{"formula": "rhombohedral LiSnAs(101̄1) surface", "sg": "R3̄m", "case": "slab thickness = 10.8 Å", "xc": "PBEsol", "surface energy [J/m²]": 0.41}
{"formula": "orthorhombic Ti₃Ni(0 0 1) surface", "sg": "Cmcm", "case": "slab thickness = 8.2 Å", "xc": "SevenNet-l3i5 (machine-learned potential)", "surface energy [J/m²]": 1.19}
{"formula": "Cd2OSe", "sg": "Pnma", "case": "(100) surface, 6.0 Å film", "xc": "PBEsol+D3", "remark": "doubtful: it includes the strain energy of another functional's geometry", "surface energy [J/m²]": 0.57}
{"formula": "tetragonal Hf₂Nb₂Zn(1 0 1) surface", "sg": "I4/mmm", "case": "slab thickness = 9.8 Å", "xc": "PBEsol", "surface energy [J/m²]": 2.42}
{"formula": "RbCaBrI2", "sg": "P21/m", "case": "(010) surface, 4.6 Å film", "xc": "GAM", "remark": "doubtful: it includes the strain energy of another functional's geometry", "surface energy [J/m²]": 0.12}
{"formula": "monoclinic SrSnS₂(0 1 0) surface", "sg": "P2₁/m", "case": "slab thickness = 8.3 Å", "xc": "HSE12s", "remark": "doubtful: it includes the strain energy of another functional's geometry", "surface energy [J/m²]": 0.34}
{"formula": "tetragonal MnCo₃(1 0 0) surface", "sg": "I4/mmm", "case": "slab thickness = 8.6 Å", "xc": "HSE06", "remark": "doubtful: it includes the strain energy of another functional's geometry", "surface energy [J/m²]": 1.39}
{"formula": "orthorhombic Sc₂SiSe(1 1 0) surface", "sg": "Cmcm", "case": "slab thickness = 7.6 Å", "xc": "r²SCAN", "surface energy [J/m²]": 1.56}